r2SCAN with semicore states run on amorphous InGaZnO4 (cooled at 270 K/ps), Ga atom (bonded to 4 O at 1.78 to 1.86 Å), defect-free, quenched sample 7 (remark: such values missed their lab check; a learned potential made the glass) finished: ⁷¹Ga quadrupolar coupling constant C_Q = -16.2 MHz